First-principles data

1. LaPtAl₂ (Cmcm): r²SCAN V_zz at the Pt nucleus 8.50 ×10²¹ V/m², η_Q(Pt) 0.91
2. Ba₂Au₂Zn₃ (C2/m): r²SCAN V_zz at the Au nucleus 24.2 ×10²¹ V/m², η_Q(Au) 0.27
3. CrOSe (C2/m): r2SCAN + spin-orbit coupling MCA constant 0.15 MJ/m³, magnetocrystalline anisotropy energy 0.044 meV per magnetic atom
4. CaLaPt₂Ga₂ (P3̄m1): r²SCAN V_zz at the Pt nucleus 33.5 ×10²¹ V/m², η_Q(Pt) 0.00
5. Ni4FeS4 (I-42m): r2SCAN + spin-orbit coupling m_L(Fe) with spins along the c direction 0.017 Bohr magnetons, m_orb(Fe) for M ∥ a 0.019 Bohr magnetons
6. ReNCl₄ (I4): r2SCAN+rVV10 Re c-axis RMS displacement at 298 K 0.084 Å, rms vibrational amplitude of rhenium in a direction perpendicular to c at 298 K 0.120 Å, N c-axis RMS displacement at 298 K 0.088 Å, rms vibrational amplitude of nitrogen in a direction perpendicular to c at 298 K 0.156 Å, Cl c-axis RMS displacement at 298 K 0.170 Å, rms vibrational amplitude of chlorine in a direction perpendicular to c at 298 K 0.137 Å
7. Y₃Au₂Al₉ (Immm), Au-197 Mossbauer data: r²SCAN QS(Au) 0.44 mm/s, V_zz at the Au nucleus 3.80 ×10²¹ V/m², η_Q(Au) 0.77
8. Ag/InGaP₂(001) Schottky junction: r²SCAN energy per unit interface area 0.80 J m-2
9. Bi₄Ge₃O₁₂(110) grown on cubic CdSe(110): r2SCAN+rVV10 W_sep 0.36 J m-2
10. FeIrO4 (P2/c): r2SCAN+U V_zz at the Ir nucleus 7.98 ×10²¹ V/m², η_Q(Ir) 0.91, Ir quadrupolar coupling constant C_Q (absolute value) 158 MHz, highest Ir NQR frequency 89.0 MHz
11. CaSn2F6 (P-1), O on F's site, site 2i at 0.41 0.94 0.11, in the growth that favours it most: r2SCAN+rVV10 with HSE06 band edges formation energy ΔE_f with the Fermi level at the center of the bandgap 0.78 eV
12. BaNi₂(PO₄)₂ (R3̄): GW (G0W0@r2SCAN) calculated VBM–CBM gap 5.65 eV